- threefold vacancy beside Mg in polar HfO2 at Δμ(O) = −2 eV: r²SCAN (Freysoldt) ionic relaxation energy for the first excess electron 1.04 eV, first-electron optical trap depth 2.47 eV, binding energy (BE) 1.64 eV